## Ni2SrSi (Pmmn, No. 59), neutral Si-on-Ni antisite (Si_{Ni}), 32-atom cell, from the pure elements
PET-OMat-S (machine-learned potential) results
formation energy: 0.00 eV

## tetragonal rutile VO2
hybrid DFT (HSE06) results
largest atomic spin magnetic moment: 0.893 μ_B